According to DFT (LDA), rhombohedral ScAlN2 in R3m has a volume per atom of 12.0 A^3/atom.

According to DFT-PBEsol, AlInSb2 in P4/mmm has a volume per atom of 25.4 A^3/atom.

According to DFT-PBEsol, triclinic YInZn2Si2N6 in P1 has a volume per atom of 12.0 A^3/atom.

At the DFT-PBEsol level, GeSn3 in R3m shows a volume per atom of 31.8 A^3/atom.